| Crystal | Symmetry | Theory | Result |
|---|---|---|---|
| ScRh3Sn2 | P-3m1, no. 164 | DFT-r2SCAN | V_zz(Sc) -2.00 ×10²¹ V/m²; electric field gradient asymmetry η at the scandium nucleus 0.00; magnitude of the Sc quadrupole coupling constant 10.7 MHz; highest zero-field quadrupole resonance frequency of the Sc nuclei 2.28 MHz; V_zz(Sn) 6.34 ×10²¹ V/m²; electric field gradient asymmetry η at the tin nucleus 0.00 |
| LiMn5Cl12 | C2/m, no. 12 | r2SCAN+U+rVV10 | enthalpy of formation -1.59 eV atom⁻¹ |